DFT results

We ran r2SCAN+rVV10 on Zr2Si(101) [I4/mcm] on TbMg(100) [Pm-3m] and found that its interfacial work of separation is 2.48 J/m², its shortest nearest-neighbor distance across the interface is 2.78 Å and its CPD is 0.484 eV.

When Cu3NbS4(100) [P-43m] on Rh2O3(100) [Pbcn] is calculated with r2SCAN+rVV10, the interfacial work of separation is 1.68 J/m², the shortest nearest-neighbor distance across the interface is 1.93 Å and the potential step due to the interface dipole is 0.177 eV.

When P63/mmc MoSe2(0001) on Fm-3m CaO(100) is calculated with r2SCAN+rVV10, the interfacial work of separation is 0.404 J/m², the shortest nearest-neighbor distance across the interface is 3.22 Å and the potential step due to the interface dipole is 0.402 eV.

When HfO2(110) [Fm-3m] on ZnSe(110) [F-43m] is calculated with r2SCAN+rVV10, the interfacial work of separation is 0.662 J/m², the shortest nearest-neighbor distance across the interface is 1.89 Å and the potential step due to the interface dipole is -0.899 eV.

When an Ir(001)/tetragonal zirconia-structured ZrO2(001) stack is calculated with r2SCAN+rVV10 (remark: this method failed a lab check: a work of adhesion's change between two substrates), the interfacial work of separation is 1.88 J/m², the Wad (capped at 2γ_metal) is 1.88 J/m² and the θc is 118 deg.

We ran r2SCAN+rVV10 on Li2S(110) [Fm-3m] on LaGaO3(100) [Pnma] and found that its interfacial work of separation is 1.50 J/m², its shortest nearest-neighbor distance across the interface is 1.92 Å and its potential step due to the interface dipole is 0.334 eV.

When BaO(100) [Fm-3m] on BaSrTi2O6(110) [I4mm] [perovskite (100)] is calculated with r2SCAN+rVV10, the interfacial work of separation is 3.03 J/m², the shortest nearest-neighbor distance across the interface is 1.96 Å and the potential step due to the interface dipole is -2.99 eV.

We ran r2SCAN+rVV10 on BiOBr(001) [P4/nmm] on Sm2O2Se(01-11) [P-3m1] and found that its interfacial work of separation is 0.380 J/m², its shortest nearest-neighbor distance across the interface is 3.22 Å and its potential step due to the interface dipole is -0.170 eV.

We ran r2SCAN+rVV10 on ScNi2(111) [Fd-3m] on CdF2(111) [Fm-3m], lattice match 2 (remark: this method failed a lab check: work of separation) and found that its interfacial work of separation is 2.80 J/m².

We ran r2SCAN+rVV10 on Fm-3m NaBr(110) on C2/c Ba2ZnO3(010), fit 2 and found that its interfacial work of separation is 0.493 J/m², its shortest nearest-neighbor distance across the interface is 2.27 Å and its potential step due to the interface dipole is 2.40 eV.

We ran r2SCAN+rVV10 on Mg2Si(110) [Fm-3m] on NaI(110) [Fm-3m], lattice match 2 and found that its interfacial work of separation is 0.390 J/m², its shortest nearest-neighbor distance across the interface is 2.85 Å and its potential step due to the interface dipole is 0.920 eV.

We ran r2SCAN+rVV10 on RbDyO2(0001) [R-3m] on BN(0001) [P63/mmc] and found that its interfacial work of separation is 0.181 J/m², its shortest nearest-neighbor distance across the interface is 3.69 Å and its potential step due to the interface dipole is -0.0631 eV.

We ran r2SCAN+rVV10 on GaN(11-20) [P63mc] on ZrO2(110) [Fm-3m], lattice match 3 and found that its interfacial work of separation is 1.49 J/m², its shortest nearest-neighbor distance across the interface is 1.83 Å and its potential step due to the interface dipole is 1.60 eV.

When SrO(100) [Fm-3m] on Ca4Sb2O(001) [I4/mmm] is calculated with r2SCAN+rVV10, the interfacial work of separation is 0.590 J/m², the shortest nearest-neighbor distance across the interface is 2.33 Å and the potential step due to the interface dipole is -2.56 eV.

We ran r2SCAN+rVV10 on NaCl(100) [Fm-3m] on K2MgH4(001) [I4/mmm] and found that its interfacial work of separation is 0.422 J/m², its shortest nearest-neighbor distance across the interface is 2.75 Å and its potential step due to the interface dipole is 0.819 eV.

When TiAl3(101) [I4/mmm] on LiNbO2(0001) [P63/mmc] is calculated with r2SCAN+rVV10 (remark: this method failed a lab check: work of separation), the interfacial work of separation is 0.711 J/m².

When a Pd(001)/Sr-terminated SrHfO3(101) stack is calculated with r2SCAN+rVV10 (remark: this method failed a lab check: a work of adhesion's change between two substrates), the interfacial work of separation is 1.30 J/m², the Wad (capped at 2γ_metal) is 1.30 J/m² and the θc is 112 deg.

We ran r2SCAN+rVV10 on a W(110)/WC-terminated W2C(110) stack and found that its interfacial work of separation is 5.15 J/m², its Wad (capped at 2γ_metal) is 5.15 J/m², its θc is 71.5 deg and its interface distance d_int is 1.50 Å.

When BaSrTi2O6(100) [I4mm] [perovskite (110)] on AlSb(110) [F-43m] is calculated with r2SCAN+rVV10, the interfacial work of separation is 1.21 J/m², the shortest nearest-neighbor distance across the interface is 1.76 Å and the potential step due to the interface dipole is -0.850 eV.

We ran r2SCAN+rVV10 on SrHfO3(010) [Pnma] on LiF(100) [Fm-3m] and found that its interfacial work of separation is 1.21 J/m², its shortest nearest-neighbor distance across the interface is 2.01 Å and its potential step due to the interface dipole is 0.721 eV.

We ran r2SCAN+rVV10 on P4/mbm Mo3B2(100) on Fm-3m Li2Te(110) (remark: this method failed a lab check: work of separation) and found that its interfacial work of separation is 1.41 J/m².

We ran r2SCAN+rVV10 on BaSiO3(001) [P212121] on AlInP2(001) [P-4m2] [zincblende (100)] and found that its interfacial work of separation is 0.857 J/m², its shortest nearest-neighbor distance across the interface is 2.15 Å and its potential step due to the interface dipole is -1.87 eV.

When a Re(0001)/N-terminated Ta2N(11−21) stack is calculated with r2SCAN+rVV10, the interfacial work of separation is 3.61 J/m², the Wad (capped at 2γ_metal) is 3.61 J/m², the θc is 82.8 deg and the interface distance d_int is 1.39 Å.

We ran r2SCAN+rVV10 on Co(0001) [P63/mmc] on VB2(10-12) [P6/mmm] and found that its interfacial work of separation is 4.27 J/m², its shortest nearest-neighbor distance across the interface is 2.07 Å and its CPD is 1.18 eV.

We ran r2SCAN+rVV10 on W(110) [Pm-3n] on Nb3Ge(110) [Pm-3n], lattice match 2 and found that its interfacial work of separation is 6.48 J/m², its shortest nearest-neighbor distance across the interface is 2.55 Å and its CPD is -0.315 eV.

We ran r2SCAN+rVV10 on P4/nmm BiOI(001) on I41/a BaWO4(001) and found that its interfacial work of separation is 0.320 J/m², its shortest nearest-neighbor distance across the interface is 3.35 Å and its potential step due to the interface dipole is -0.234 eV.

When RbF(100) [Fm-3m] on BaNb2O6(001) [C2221], lattice match 2 is calculated with r2SCAN+rVV10, the interfacial work of separation is 1.17 J/m², the shortest nearest-neighbor distance across the interface is 2.02 Å and the potential step due to the interface dipole is -2.21 eV.

We ran r2SCAN+rVV10 on SrZrO3(110) [Pm-3m] on Sr2NBr(10-14) [R-3m] and found that its interfacial work of separation is 0.768 J/m², its shortest nearest-neighbor distance across the interface is 2.38 Å and its potential step due to the interface dipole is 0.414 eV.

We ran r2SCAN+rVV10 on KMgF3(100) [Pm-3m] on AlP(100) [F-43m] and found that its interfacial work of separation is 1.01 J/m², its shortest nearest-neighbor distance across the interface is 1.82 Å and its potential step due to the interface dipole is -1.36 eV.

When TbAs(100) [Fm-3m] on CaSe(100) [Fm-3m] is calculated with r2SCAN+rVV10 (remark: this method failed a lab check: work of separation), the interfacial work of separation is 1.39 J/m².

We ran r2SCAN+rVV10 on LaB6(111) [Pm-3m] on NiSb(10-10) [P63/mmc] and found that its interfacial work of separation is 0.860 J/m², its shortest nearest-neighbor distance across the interface is 2.31 Å and its CPD is -0.896 eV.

When NaI(100) [Fm-3m] on AgI(100) [F-43m] is calculated with r2SCAN+rVV10, the interfacial work of separation is 0.310 J/m², the shortest nearest-neighbor distance across the interface is 3.04 Å and the potential step due to the interface dipole is -1.18 eV.